Computed values

Within r2SCAN+rVV10, Ca4Sb2O(001) [I4/mmm]/BaTiO3(100) [P4mm] is found to have an ideal work of separation (W_sep) of 0.956 J/m^2, a closest atomic contact across the interface of 2.37 Å and an interface dipole (ID) of -0.0470 eV.
Ga3AlP4 (I-42m) was studied in HSE06, where its theoretical min. direct gap equals 2.29 eV.
TiCuGeAs (P4/nmm) was studied in r²SCAN, where its enthalpy of formation equals -0.46 eV/atom.
Within r2SCAN+rVV10, Cu2SnTe3(010) [Imm2]/LuNiSb(110) [F-43m] (remark: this method failed a lab check: work of separation) is found to have an ideal work of separation (W_sep) of 1.76 J/m^2.